r2SCAN meta-GGA gives a Ga atom (neighbours O at 1.84, 1.85 and 1.94 Å; H at 1.58 Å; nearest metal Ga at 3.02 Å; 1.58 Å from the defect) at an O vacancy holding one H (charge -1; as H on metal; the missing O was bonded to 2 Ga and 1 Zn; nearest metals Ga at 1.8 Å, Zn at 2.0 Å, Ga at 2.8 Å, Zn at 3.1 Å and Zn at 3.6 Å) in low-density amorphous InGaZnO₄ (5.24 g/cm³) (remark: not checked against measurements; a learned potential made the glass; it may ionize in a larger cell; metals trap two of the electrons, and in HSE06 such forms are almost never as stable as charge +1; without the cell's charged background, about 0.2 eV higher per unit of positive charge; with the core hole its sign may differ) an initial-state contribution to the Ga 1s binding energy shift from the average over Ga atoms in the defect-free film of 0.35 eV and an initial-state contribution to the Ga 1s binding energy shift, referenced to the same atom with no defect present of 0.29 eV.

r2SCAN meta-GGA gives a Ga atom (bonded to 5 O; 3.89 Å from the defect) at an O vacancy holding one H (charge +1; as H on metal; the missing O was bonded to 3 Ga; nearest metals Ga at 1.8 Å, Ga at 1.9 Å, Ga at 2.4 Å, Ga at 3.3 Å and Ga at 3.6 Å) in amorphous Ga2O3 (remark: not checked against measurements; a learned potential made the glass; without the cell's charged background, about 0.2 eV higher per unit of positive charge; with the core hole its sign may differ) an initial-state contribution to the Ga 1s binding energy shift from the average over Ga atoms in the defect-free film of 0.02 eV and an initial-state contribution to the Ga 1s binding energy shift, referenced to the same atom with no defect present of 0.28 eV.